Computed values

Task: estimate the DFT (PBEsol) result for LuSc3Nb4Si4 (I4mm, No. 107) (remark: doubtful: the cell and its end members may not have kept one structure).
Answer: E_mix (ref. ScNbSi and LuNbSi, both P4/nmm) 3.093 meV/atom